DFT results

Task: estimate the r²SCAN result for MgPd2Bi (P4/mmm).
Answer: interband contribution to ε_2 at 3 eV 11 and interband contribution to ε_2 at 5 eV 6.6

Task: estimate the r²SCAN result for VSiAs (P4/nmm).
Answer: interband contribution to ε_2 at 3 eV 24 and interband contribution to ε_2 at 5 eV 20

Task: estimate the r²SCAN result for YRhP (I4_1md, #109).
Answer: interband contribution to ε_2 at 3 eV 7.2 and interband contribution to ε_2 at 5 eV 7.8

Task: estimate the r²SCAN result for Y3Ni7B2 (R-3m).
Answer: interband contribution to ε_2 at 3 eV 13 and interband contribution to ε_2 at 5 eV 7.3

Task: estimate the r²SCAN result for BaLaPt8B2 (P6/mmm, #191).
Answer: interband contribution to ε_2 at 0.5 eV 50, interband contribution to ε_2 at 0.75 eV 39, interband contribution to ε_2 at 1 eV 37, interband contribution to ε_2 at 1.25 eV 35, interband contribution to ε_2 at 1.5 eV 24 and interband contribution to ε_2 at 2 eV 21

Task: estimate the r²SCAN result for Cu2Ag2Au3 (Cmmm).
Answer: interband contribution to ε_2 at 0.5 eV 59, interband contribution to ε_2 at 0.75 eV 27, interband contribution to ε_2 at 1 eV 12, interband contribution to ε_2 at 1.25 eV 6.1, interband contribution to ε_2 at 1.5 eV 4.1 and interband contribution to ε_2 at 2 eV 6.9

Q: What does r²SCAN give for Ni7Si2Sb (I4/mmm)?
A: The interband contribution to ε_2 at 0.5 eV is 75, the interband contribution to ε_2 at 0.75 eV is 46, the interband contribution to ε_2 at 1 eV is 29, the interband contribution to ε_2 at 1.25 eV is 31, the interband contribution to ε_2 at 1.5 eV is 27 and the interband contribution to ε_2 at 2 eV is 18.

Q: What does r²SCAN give for Ta4Ir5Zn (P4/mmm, #123)?
A: The interband contribution to ε_2 at 3 eV is 24 and the interband contribution to ε_2 at 5 eV is 12.

Q: What does r2SCAN+rVV10 give for Y5CuTe4 (I4/m, #87)?
A: The interband contribution to ε_2 at 3 eV is 6.5 and the interband contribution to ε_2 at 5 eV is 8.9.

Task: estimate the r²SCAN result for Ca2Os2Ge2C (C2/m, #12).
Answer: interband contribution to ε_2 at 0.5 eV 17, interband contribution to ε_2 at 0.75 eV 23, interband contribution to ε_2 at 1 eV 16, interband contribution to ε_2 at 1.25 eV 13, interband contribution to ε_2 at 1.5 eV 14 and interband contribution to ε_2 at 2 eV 9.8

Q: What does r2SCAN+rVV10 give for InTiTe2 (P-3m1, #164)?
A: The interband contribution to ε_2 at 0.5 eV is 39, the interband contribution to ε_2 at 0.75 eV is 14, the interband contribution to ε_2 at 1 eV is 6.8, the interband contribution to ε_2 at 1.25 eV is 7.5, the interband contribution to ε_2 at 1.5 eV is 8.2 and the interband contribution to ε_2 at 2 eV is 12.

Q: What does r²SCAN give for Y2Rh5GaB2 (P4/mbm)?
A: The interband contribution to ε_2 at 0.5 eV is 41, the interband contribution to ε_2 at 0.75 eV is 46, the interband contribution to ε_2 at 1 eV is 29, the interband contribution to ε_2 at 1.25 eV is 21, the interband contribution to ε_2 at 1.5 eV is 19 and the interband contribution to ε_2 at 2 eV is 18.